Relaxed structures from a DFT study of CH3CHCH2 adsorbed on Rh(100)

They can include metastable forms and reference structures, such as a clean host or a free molecule. Learned potentials proposed many of the starting structures, and made any amorphous part.

A slab (C3H6Rh80), relaxed in rev-vdW-DF2 with the first 48 atoms held:
89
Lattice="10.7803 0 0 0 10.7803 0 0 0 25" pbc="T T F"
Rh 0 0 6
Rh 2.695 0 6
Rh 5.39 0 6
Rh 8.085 0 6
Rh 0 2.695 6
Rh 2.695 2.695 6
Rh 5.39 2.695 6
Rh 8.085 2.695 6
Rh 0 5.39 6
Rh 2.695 5.39 6
Rh 5.39 5.39 6
Rh 8.085 5.39 6
Rh 0 8.085 6
Rh 2.695 8.085 6
Rh 5.39 8.085 6
Rh 8.085 8.085 6
Rh 1.347 1.347 7.906
Rh 4.043 1.347 7.906
Rh 6.738 1.347 7.906
Rh 9.433 1.347 7.906
Rh 1.347 4.043 7.906
Rh 4.043 4.043 7.906
Rh 6.738 4.043 7.906
Rh 9.433 4.043 7.906
Rh 1.347 6.738 7.906
Rh 4.043 6.738 7.906
Rh 6.738 6.738 7.906
Rh 9.433 6.738 7.906
Rh 1.347 9.433 7.906
Rh 4.043 9.433 7.906
Rh 6.738 9.433 7.906
Rh 9.433 9.433 7.906
Rh 0 0 9.811
Rh 2.695 0 9.811
Rh 5.39 0 9.811
Rh 8.085 0 9.811
Rh 0 2.695 9.811
Rh 2.695 2.695 9.811
Rh 5.39 2.695 9.811
Rh 8.085 2.695 9.811
Rh 0 5.39 9.811
Rh 2.695 5.39 9.811
Rh 5.39 5.39 9.811
Rh 8.085 5.39 9.811
Rh 0 8.085 9.811
Rh 2.695 8.085 9.811
Rh 5.39 8.085 9.811
Rh 8.085 8.085 9.811
Rh 1.344 1.348 11.728
Rh 4.044 1.347 11.733
Rh 6.738 1.346 11.734
Rh 9.434 1.346 11.73
Rh 1.352 4.044 11.733
Rh 4.046 4.045 11.745
Rh 6.736 4.043 11.743
Rh 9.432 4.04 11.73
Rh 1.347 6.735 11.73
Rh 4.037 6.737 11.739
Rh 6.742 6.738 11.739
Rh 9.435 6.737 11.728
Rh 1.347 9.433 11.729
Rh 4.046 9.431 11.743
Rh 6.735 9.431 11.744
Rh 9.43 9.434 11.731
Rh 8.099 5.383 13.55
Rh 2.679 8.099 13.547
Rh 2.693 0.004 13.553
Rh 5.39 0.007 13.56
Rh 8.086 0.004 13.556
Rh 0 2.697 13.556
Rh 2.693 2.683 13.551
Rh 5.39 2.688 13.557
Rh 8.086 2.692 13.556
Rh 2.671 5.386 13.573
Rh 5.383 5.411 13.618
Rh 10.774 5.389 13.553
Rh 0 8.084 13.554
Rh 5.385 8.059 13.61
Rh 8.099 8.089 13.55
Rh 0 10.778 13.556
C 5.381 7.396 15.635
C 5.286 5.938 15.687
H 3.113 5.715 15.803
H 6.217 5.435 15.997
H 6.341 7.82 15.967
H 4.512 7.939 16.037
H 4.037 4.24 16.253
C 4.042 5.337 16.298
H 3.95 5.642 17.359

A slab (C3H6Rh80), relaxed in rev-vdW-DF2 with the first 48 atoms held:
89
Lattice="10.7803 0 0 0 10.7803 0 0 0 25" pbc="T T F"
Rh 0 0 6
Rh 2.695 0 6
Rh 5.39 0 6
Rh 8.085 0 6
Rh 0 2.695 6
Rh 2.695 2.695 6
Rh 5.39 2.695 6
Rh 8.085 2.695 6
Rh 0 5.39 6
Rh 2.695 5.39 6
Rh 5.39 5.39 6
Rh 8.085 5.39 6
Rh 0 8.085 6
Rh 2.695 8.085 6
Rh 5.39 8.085 6
Rh 8.085 8.085 6
Rh 1.347 1.347 7.906
Rh 4.043 1.347 7.906
Rh 6.738 1.347 7.906
Rh 9.433 1.347 7.906
Rh 1.347 4.043 7.906
Rh 4.043 4.043 7.906
Rh 6.738 4.043 7.906
Rh 9.433 4.043 7.906
Rh 1.347 6.738 7.906
Rh 4.043 6.738 7.906
Rh 6.738 6.738 7.906
Rh 9.433 6.738 7.906
Rh 1.347 9.433 7.906
Rh 4.043 9.433 7.906
Rh 6.738 9.433 7.906
Rh 9.433 9.433 7.906
Rh 0 0 9.811
Rh 2.695 0 9.811
Rh 5.39 0 9.811
Rh 8.085 0 9.811
Rh 0 2.695 9.811
Rh 2.695 2.695 9.811
Rh 5.39 2.695 9.811
Rh 8.085 2.695 9.811
Rh 0 5.39 9.811
Rh 2.695 5.39 9.811
Rh 5.39 5.39 9.811
Rh 8.085 5.39 9.811
Rh 0 8.085 9.811
Rh 2.695 8.085 9.811
Rh 5.39 8.085 9.811
Rh 8.085 8.085 9.811
Rh 1.355 1.344 11.737
Rh 4.046 1.348 11.726
Rh 6.741 1.35 11.729
Rh 4.036 4.044 11.73
Rh 6.74 4.044 11.73
Rh 9.435 4.04 11.741
Rh 1.344 6.736 11.734
Rh 4.04 6.737 11.729
Rh 6.734 6.739 11.726
Rh 9.433 6.74 11.731
Rh 1.339 9.445 11.741
Rh 4.04 9.429 11.726
Rh 6.737 9.43 11.725
Rh 9.434 9.44 11.734
Rh 9.438 1.35 11.752
Rh 1.332 4.027 11.751
Rh 2.712 2.699 13.549
Rh 8.077 5.403 13.55
Rh 2.721 10.774 13.546
Rh 8.063 10.769 13.545
Rh 5.392 0 13.55
Rh 5.384 2.695 13.55
Rh 8.059 2.703 13.558
Rh 2.695 5.393 13.555
Rh 5.388 5.389 13.553
Rh 10.776 5.405 13.555
Rh 2.694 8.084 13.555
Rh 5.389 8.085 13.554
Rh 8.083 8.085 13.555
Rh 10.778 8.085 13.552
Rh 0.009 10.744 13.613
Rh 0.003 2.725 13.689
C 0.124 1.471 15.491
H 10.373 0.479 15.555
H 8.997 2.453 15.747
C 10.09 2.627 15.711
H 1.132 1.454 15.915
H 10.068 4.722 16.257
H 0.867 3.918 16.49
C 10.558 3.78 16.558
H 10.297 3.598 17.617

A slab (C3H6Rh80), relaxed in rev-vdW-DF2 with the first 48 atoms held:
89
Lattice="10.7803 0 0 0 10.7803 0 0 0 25" pbc="T T F"
Rh 0 0 6
Rh 2.695 0 6
Rh 5.39 0 6
Rh 8.085 0 6
Rh 0 2.695 6
Rh 2.695 2.695 6
Rh 5.39 2.695 6
Rh 8.085 2.695 6
Rh 0 5.39 6
Rh 2.695 5.39 6
Rh 5.39 5.39 6
Rh 8.085 5.39 6
Rh 0 8.085 6
Rh 2.695 8.085 6
Rh 5.39 8.085 6
Rh 8.085 8.085 6
Rh 1.347 1.347 7.906
Rh 4.043 1.347 7.906
Rh 6.738 1.347 7.906
Rh 9.433 1.347 7.906
Rh 1.347 4.043 7.906
Rh 4.043 4.043 7.906
Rh 6.738 4.043 7.906
Rh 9.433 4.043 7.906
Rh 1.347 6.738 7.906
Rh 4.043 6.738 7.906
Rh 6.738 6.738 7.906
Rh 9.433 6.738 7.906
Rh 1.347 9.433 7.906
Rh 4.043 9.433 7.906
Rh 6.738 9.433 7.906
Rh 9.433 9.433 7.906
Rh 0 0 9.811
Rh 2.695 0 9.811
Rh 5.39 0 9.811
Rh 8.085 0 9.811
Rh 0 2.695 9.811
Rh 2.695 2.695 9.811
Rh 5.39 2.695 9.811
Rh 8.085 2.695 9.811
Rh 0 5.39 9.811
Rh 2.695 5.39 9.811
Rh 5.39 5.39 9.811
Rh 8.085 5.39 9.811
Rh 0 8.085 9.811
Rh 2.695 8.085 9.811
Rh 5.39 8.085 9.811
Rh 8.085 8.085 9.811
Rh 1.345 1.347 11.729
Rh 4.04 1.349 11.726
Rh 6.738 1.349 11.731
Rh 9.429 1.346 11.735
Rh 1.346 4.039 11.726
Rh 4.042 4.04 11.725
Rh 6.739 4.05 11.734
Rh 9.424 4.055 11.741
Rh 1.351 6.738 11.726
Rh 4.046 6.74 11.729
Rh 9.44 6.734 11.737
Rh 1.341 9.434 11.73
Rh 4.045 9.434 11.73
Rh 6.741 9.429 11.741
Rh 6.743 6.74 11.751
Rh 9.417 9.418 11.751
Rh 0.026 5.384 13.546
Rh 5.368 5.378 13.545
Rh 0.018 8.089 13.55
Rh 0 0.002 13.555
Rh 5.382 0.013 13.55
Rh 8.081 0.015 13.556
Rh -0.001 2.693 13.555
Rh 2.694 2.695 13.554
Rh 5.388 2.694 13.555
Rh 8.084 2.694 13.553
Rh 2.697 5.39 13.55
Rh 8.094 5.353 13.613
Rh 2.69 8.085 13.55
Rh 5.364 8.092 13.558
Rh 2.693 10.779 13.553
Rh 8.088 8.114 13.688
C 8.216 6.858 15.489
H 7.686 5.866 15.557
C 7.402 8.013 15.711
H 6.309 7.838 15.75
H 9.225 6.842 15.911
H 7.378 10.107 16.256
H 8.959 9.306 16.486
C 7.871 9.166 16.557
H 7.612 8.985 17.617

A slab (C3H6Rh80), relaxed in rev-vdW-DF2 with the first 48 atoms held:
89
Lattice="10.7803 0 0 0 10.7803 0 0 0 25" pbc="T T F"
Rh 0 0 6
Rh 2.695 0 6
Rh 5.39 0 6
Rh 8.085 0 6
Rh 0 2.695 6
Rh 2.695 2.695 6
Rh 5.39 2.695 6
Rh 8.085 2.695 6
Rh 0 5.39 6
Rh 2.695 5.39 6
Rh 5.39 5.39 6
Rh 8.085 5.39 6
Rh 0 8.085 6
Rh 2.695 8.085 6
Rh 5.39 8.085 6
Rh 8.085 8.085 6
Rh 1.347 1.347 7.906
Rh 4.043 1.347 7.906
Rh 6.738 1.347 7.906
Rh 9.433 1.347 7.906
Rh 1.347 4.043 7.906
Rh 4.043 4.043 7.906
Rh 6.738 4.043 7.906
Rh 9.433 4.043 7.906
Rh 1.347 6.738 7.906
Rh 4.043 6.738 7.906
Rh 6.738 6.738 7.906
Rh 9.433 6.738 7.906
Rh 1.347 9.433 7.906
Rh 4.043 9.433 7.906
Rh 6.738 9.433 7.906
Rh 9.433 9.433 7.906
Rh 0 0 9.811
Rh 2.695 0 9.811
Rh 5.39 0 9.811
Rh 8.085 0 9.811
Rh 0 2.695 9.811
Rh 2.695 2.695 9.811
Rh 5.39 2.695 9.811
Rh 8.085 2.695 9.811
Rh 0 5.39 9.811
Rh 2.695 5.39 9.811
Rh 5.39 5.39 9.811
Rh 8.085 5.39 9.811
Rh 0 8.085 9.811
Rh 2.695 8.085 9.811
Rh 5.39 8.085 9.811
Rh 8.085 8.085 9.811
Rh 1.344 1.346 11.729
Rh 4.038 1.347 11.725
Rh 9.43 1.346 11.733
Rh 6.737 1.351 11.729
Rh 1.344 4.039 11.726
Rh 4.04 4.04 11.723
Rh 6.738 4.048 11.732
Rh 9.422 4.057 11.742
Rh 1.351 6.738 11.727
Rh 4.047 6.74 11.73
Rh 9.44 6.735 11.734
Rh 1.342 9.433 11.73
Rh 4.05 9.429 11.735
Rh 6.737 9.433 11.738
Rh 6.743 6.741 11.754
Rh 9.415 9.416 11.751
Rh 5.382 0.018 13.549
Rh 0.024 5.385 13.548
Rh 5.365 5.37 13.541
Rh 0.016 8.087 13.55
Rh -0.001 0.001 13.556
Rh 2.692 -0.001 13.554
Rh 8.083 0.016 13.552
Rh 2.693 2.694 13.553
Rh 5.387 2.694 13.553
Rh 8.083 2.693 13.552
Rh 10.779 2.693 13.555
Rh 2.696 5.389 13.55
Rh 8.098 5.351 13.616
Rh 2.689 8.085 13.551
Rh 5.358 8.097 13.58
Rh 8.1 8.116 13.683
H 7.614 5.843 15.506
C 8.086 6.871 15.467
H 6.093 7.696 15.59
C 7.176 7.972 15.614
H 9.048 6.915 15.985
H 6.938 10.043 16.199
C 7.478 9.137 16.519
H 8.555 9.363 16.538
H 7.156 8.905 17.551
